Simulation summary

triclinic CoNd₂O₁₄S₂Te₂ (space group P1̄, No. 2) was studied in r2SCAN+U, where its specific isochoric heat capacity cv at T = 298 K equals 0.418 J/g·K.